polar orthorhombic (space group No. 29) Hf0.5Zr0.5O2 with La on 6.25% of cation sites, compensating V_O on 1.56% and uncompensated V_O on 1.56% of O sites, 0 GPa, Hf15Zr15La2O62 quasirandom supercell, single configuration | r2SCAN+rVV10 (remark: not checked against measurements) | calculated E_gap (counting any defect levels): 0.60 eV
antipolar Pbca phase of Hf0.5Zr0.5O2 with Al substituted on 6.25% of the cation sites and 1.56% of the O sites vacant for charge compensation, in-plane lattice fixed to the polar phase's (111) plane at -1% biaxial strain, most stable orientation of this phase, one Hf15Zr15Al2O63 special quasirandom structure | LDA (remark: not checked against measurements) | calculated E_gap (counting any defect levels): 3.51 eV
tetragonal (P42/nmc) HfO2 with Y on 6.25% of the cation sites and compensating vacancies on 1.56% of the O sites, with the dopants filling adjacent cation planes in turn, normal to the polar phase's b axis, stress-free, Hf30Y2O63 cell | HSE06 on r2SCAN+rVV10 geometries (remark: not checked against measurements; the tetragonal cell is distorted, and is tetragonal only on average) | calculated E_gap (counting any defect levels): 5.94 eV
wurtzite AlN doped with 8.33% Gd on the cation sites, (0001) film, -3% biaxial strain, one Al44Gd4N48 SQS, lowest-barrier unconstrained switching path found, 48 f.u. | HSE06 on r2SCAN+rVV10 geometries (remark: 4f levels left out) | calculated E_gap (at the transition state): 4.57 eV
rutile TiO2 with 1 Ti replaced by Sr and 2 by Ta in a supercell of 8 formula units, most stable of the configurations tested, unstressed, monoclinic Cm | LDA (remark: not checked against measurements) | calculated E_gap: 2.24 eV
wurtzite GaN with Mg on 8.33% of the cation sites and Si on 8.33% of the cation sites, (0001) film at 0% biaxial strain, one quasi-random Ga40Mg4Si4N48 cell | HSE06 on r2SCAN+rVV10 geometries (remark: this method missed its lab check) | calculated E_gap (counting any defect levels): 3.14 eV
HfO2:(Sc,H) in the polar Pca2₁ phase, 3.12% cation-site Sc and 1.56% anion-site H, 0 GPa, Hf31ScO63H quasirandom supercell, single configuration | HSE06 (remark: not checked against measurements) | calculated E_gap (counting any defect levels): 5.98 eV
non-polar orthorhombic (Pbcn) HfO2 with Ce on 6.25% of the cation sites, clamped to the polar phase's (001) plane at 0% biaxial strain, in its own lowest orientation, one quasi-random Hf30Ce2O64 cell | HSE06 on r2SCAN+rVV10 geometries (remark: not checked against measurements) | calculated E_gap (counting any defect levels): 4.14 eV